Simulation summary

crystal & space group & system & method & total energy with respect to the R-3m configuration with 43% unlike-atom pairs [meV per atom] \\
\hline
Pb4Sn3Se7 & R-3m & R-3m order with 29% unlike pairs & MACE-MPA-0 (machine-learned potential) & 0.110 \\